Calculated properties

We ran RPBE ΔSCF on r2SCAN+rVV10 geometries on a surface Ti atom (bonded to 7 Si, and to O and C of the adsorbate; level with the adsorbate-free surface's top heavy atom; one of 2 alike) beside intact adsorbed W(CO)6 on bare C54-TiSi2(001) (coverage 0.64 per nm²) (remark: its lab check passed, but had no case like this; the thin slab distorts; the surface is metastable, as it has a lower form; its calibration, in a metal, may not carry over; at best metastable, as a reacted form is lower) and found that its BE(Ti 2p3/2) relative to the Fermi edge with single-line experimental calibration is 454.02 eV.
We ran RPBE ΔSCF on r2SCAN+rVV10 geometries on a surface Ti atom (bonded to 5 N, and to Ru of the adsorbate; 0.1 Å above the adsorbate-free surface's top heavy atom) beside the adsorbed product of the step Ru(dmbd)(CO)3 → Ru(dmbd)(CO)2* + CO* (dmbd = 2,3-dimethylbutadiene) on bare (100) face of TiN (adsorbed at an areal density of 0.86/nm²) (remark: its lab check passed, but had no case like this; its calibration, in a metal, may not carry over; the product may have lower forms) and found that its BE(Ti 2p3/2) relative to the Fermi edge with single-line experimental calibration is 455.08 eV.